First-principles data

Within r²SCAN ΔSCF on r²SCAN+rVV10 geometries, a surface Al atom (bonded to 5 O; 1.4 Å below the adsorbate-free surface's top heavy atom) beside the adsorbed product of the step O-MoF5* + H2O → O-MoF4(OH)* + HF (earlier: MoF6 binds at O-H and loses F as HF) on hydroxylated alpha-phase Al₂O₃ (0001) with 15.3 × 10¹⁴ bridging OH groups per cm² (surface concentration Γ = 0.73 nm⁻²) (remark: its lab check passed, but had no case like this; the product may have lower forms) is found to have an Al 2p3/2 chemical shift referenced to the substrate's own Al 2p3/2 line of 0.53 eV, an initial-state term of ΔE_B(Al 2p3/2) relative to the substrate line of 0.36 eV and a final-state relaxation term in BE(Al 2p3/2) − BE(substrate Al 2p3/2) of 0.17 eV.